Calculated properties

We ran LAK on r2SCAN geometries on an H atom (neighbours Zn at 1.60 Å (which has 2 O), In at 2.01 Å (5 O); nearest O at 2.81 and 2.82 Å) at an O vacancy holding one H (charge 0; as H on metal; the missing O was bonded to 2 In, 1 Ga and 1 Zn; nearest metals Zn at 1.6 Å, In at 2.1 Å, In at 2.7 Å, Ga at 3.2 Å and Zn at 3.5 Å) in low-density a-InGaZnO4 (ρ = 5.53 g/cm³) (remark: not checked against measurements; a learned potential made the glass; this form is never the stable one in HSE06) and found that its ¹H isotropic hyperfine coupling constant is 196 MHz, its principal hyperfine parameter Aii of ¹H (smallest in magnitude) is 191 MHz, its middle eigenvalue of the ¹H hyperfine matrix (ordered by magnitude) is 192 MHz and its largest-magnitude principal value of the ¹H hyperfine tensor is 205 MHz.